First-principles data

MACE-MPA-0 (machine-learned potential) gives Pt$_{2}$Hg$_{2}$O$_{7}$ (space group Fd$\bar{3}$m, #227) an enthalpy of formation of -0.6 eV atom⁻¹.